DFT results

[PBEsol] 10H-SiC in P3m1, +2% uniaxial strain along [0001], other dimensions held: mean NN distance = 1.892 Å, shortest Si–X distance (X in the first shell) = 1.891 Å, largest Si–ligand distance in the first coordination shell = 1.923 Å
[GLLB-SC] rutile GeO2: theoretical E_gap = 3.0 eV; vs experiment: band gap = 4.68 eV (rutile)